Calculated properties

With r2SCAN + SOC, we obtain for ordered NaBr$_{0.75}$Cl$_{0.25}$ (Pm$\bar{3}$m, #221) a valence-band Δ$_{SO}$ of 0.45 eV, a valence-band spin splitting of 0.00 meV, a linear-in-k valence-band spin-splitting parameter of 0.00 eV Å, a spin-orbit-induced spin splitting in the conduction band of 0.00 meV and a SOC-induced spin-splitting parameter α (conduction band) of 0.00 eV Å.
With r2SCAN + SOC, we obtain for CaMg4S5 (C2/m) a valence-band Δ$_{SO}$ of 0.089 eV, a valence-band spin splitting of 0.00 meV, a linear-in-k valence-band spin-splitting parameter of 0.00 eV Å, a spin-orbit-induced spin splitting in the conduction band of 0.00 meV and a SOC-induced spin-splitting parameter α (conduction band) of 0.00 eV Å.
Calculations on Rb$_3$HTe (Pm$\bar{3}$m, #221) with r2SCAN + SOC yield a valence-band Δ$_{SO}$ of 0.68 eV, a valence-band spin splitting of 0.00 meV, a linear-in-k valence-band spin-splitting parameter of 0.00 eV Å, a spin-orbit split-off energy of the conduction band of 0.003 eV and a spin-orbit-induced spin splitting in the conduction band of 0.00 meV.
With r2SCAN + SOC, we obtain for RbLiHgTe2 (I-4m2) a valence-band Δ$_{SO}$ of 0.75 eV, a valence-band spin splitting of 0.00 meV, a spin-orbit-induced spin splitting in the conduction band of 0.00 meV and a SOC-induced spin-splitting parameter α (conduction band) of 0.26 eV Å.
With r2SCAN + SOC, we obtain for NaLa$_5$S$_8$ (I$\bar{4}$, #82) a valence-band Δ$_{SO}$ of 0.16 eV, a valence-band spin splitting of 0.00 meV and a spin-orbit-induced spin splitting in the conduction band of 0.00 meV.
With r2SCAN + SOC, we obtain for barium cerium oxide (Imma, #74) a valence-band Δ$_{SO}$ of 0.49 eV, a valence-band spin splitting of 0.00 meV, a linear-in-k valence-band spin-splitting parameter of 0.00 eV Å, a spin-orbit-induced spin splitting in the conduction band of 0.00 meV and a SOC-induced spin-splitting parameter α (conduction band) of 0.00 eV Å.
Calculations on antifluorite dilithium selenide (Fm$\bar{3}$m, #225) with r2SCAN + SOC yield a valence-band Δ$_{SO}$ of 0.38 eV, a valence-band spin splitting of 0.00 meV, a linear-in-k valence-band spin-splitting parameter of 0.00 eV Å, a spin-orbit-induced spin splitting in the conduction band of 0.00 meV and a SOC-induced spin-splitting parameter α (conduction band) of 0.00 eV Å.
Calculations on SrCu$_2$Te$_2$ (P$\bar{3}$m1, #164) with r2SCAN + SOC yield a valence-band Δ$_{SO}$ of 0.50 eV, a valence-band spin splitting of 0.00 meV, a linear-in-k valence-band spin-splitting parameter of 0.00 eV Å, a spin-orbit-induced spin splitting in the conduction band of 0.00 meV and a SOC-induced spin-splitting parameter α (conduction band) of 0.00 eV Å.
With r2SCAN + SOC, we obtain for LiBe$_2$AlTe$_4$ (I$\bar{4}$2m, #121) a valence-band Δ$_{SO}$ of 0.87 eV, a valence-band spin splitting of 0.00 meV, a spin-orbit-induced spin splitting in the conduction band of 0.00 meV and a SOC-induced spin-splitting parameter α (conduction band) of 0.12 eV Å.
Calculations on Mg6Bi2PN (Fm-3m) with r2SCAN + SOC yield a valence-band Δ$_{SO}$ of 1.39 eV, a valence-band spin splitting of 0.00 meV, a linear-in-k valence-band spin-splitting parameter of 0.00 eV Å, a spin-orbit-induced spin splitting in the conduction band of 0.00 meV and a SOC-induced spin-splitting parameter α (conduction band) of 0.00 eV Å.
With r2SCAN + SOC, we obtain for FrLiZnSe$_2$ (I$\bar{4}$m2, #119) a valence-band Δ$_{SO}$ of 0.49 eV, a valence-band spin splitting of 0.00 meV, a spin-orbit-induced spin splitting in the conduction band of 0.00 meV and a SOC-induced spin-splitting parameter α (conduction band) of 0.05 eV Å.
With r2SCAN + SOC, we obtain for HfZrRh$_2$Sb$_2$ (R3m, #160) a valence-band Δ$_{SO}$ of 0.11 eV, a valence-band spin splitting of 7 meV, a spin-orbit-induced spin splitting in the conduction band of 3 meV and a SOC-induced spin-splitting parameter α (conduction band) of 0.13 eV Å.
Calculations on ZnBeTe$_2$ (I$\bar{4}$2d, #122) with r2SCAN + SOC yield a valence-band Δ$_{SO}$ of 0.90 eV, a valence-band spin splitting of 0.00 meV and a spin-orbit-induced spin splitting in the conduction band of 2 meV.
Calculations on Na2ZnSe2 (Ibam) with r2SCAN + SOC yield a valence-band Δ$_{SO}$ of 0.36 eV, a valence-band spin splitting of 0.00 meV, a linear-in-k valence-band spin-splitting parameter of 0.00 eV Å, a spin-orbit-induced spin splitting in the conduction band of 0.00 meV and a SOC-induced spin-splitting parameter α (conduction band) of 0.00 eV Å.
With r2SCAN + SOC, we obtain for MgCuP (F$\bar{4}$3m, #216) a valence-band Δ$_{SO}$ of 0.035 eV, a valence-band spin splitting of 0.00 meV and a spin-orbit-induced spin splitting in the conduction band of 0.00 meV.
Calculations on Ba$_2$AlPaS$_6$ (Fm$\bar{3}$m, #225) with r2SCAN + SOC yield a valence-band Δ$_{SO}$ of 0.046 eV, a valence-band spin splitting of 0.00 meV, a linear-in-k valence-band spin-splitting parameter of 0.00 eV Å, a spin-orbit-induced spin splitting in the conduction band of 0.00 meV and a SOC-induced spin-splitting parameter α (conduction band) of 0.00 eV Å.